{"formula": "monoclinic VP2O7", "sg": "P21, #4", "xc": "r²SCAN+U", "bulk modulus [GPa]": 71}